Formula	System	Theory	Remark	Result
the reaction NH* → H* + N* on Mo(110) precovered with 7.1 NH per nm²	1.12 nm² cell	rev-vdW-DF2	the layer has a lower arrangement that the search missed; the layer rearranges into a higher form than its reference, and a lower one may exist; the search may have missed a lower arrangement of the layer	N-H bond length in the transition state (breaking bond) 1.42 Å; magnitude of the imaginary frequency at the transition state in the rigid-slab approximation 1299 1/cm; net adsorbate charge at the transition state from Bader analysis -1.19 e; change in forward activation energy on including zero-point energy -0.17 eV
CH₃CNHC(a) → CH₃CNC(a) + H(a) on the Rh(111) facet	-	rev-vdW-DF2	-	N-H bond length in the transition state (breaking bond) 1.51 Å; magnitude of the imaginary frequency at the transition state in the rigid-slab approximation 1093 1/cm; net adsorbate charge at the transition state from Bader analysis -0.40 e; change in forward activation energy on including zero-point energy -0.21 eV
surface reaction NH₃* + F* → NH₂* + HF* on the Si-terminated (111) surface of C54 TiSi₂	-	rev-vdW-DF2	-	N-H bond length in the transition state (breaking bond) 1.46 Å; H-F bond length in the transition state (forming bond) 1.06 Å; magnitude of the imaginary frequency at the transition state in the rigid-slab approximation 78 1/cm; net adsorbate charge at the transition state from Bader analysis -0.80 e; change in forward activation energy on including zero-point energy -0.10 eV
the reaction CNH* → CN* + H* on Si-terminated tetragonal WSi2(112)	-	rev-vdW-DF2	-	N-H bond length in the transition state (breaking bond) 1.26 Å; magnitude of the imaginary frequency at the transition state in the rigid-slab approximation 1022 1/cm; net adsorbate charge at the transition state from Bader analysis -0.72 e; change in forward activation energy on including zero-point energy -0.21 eV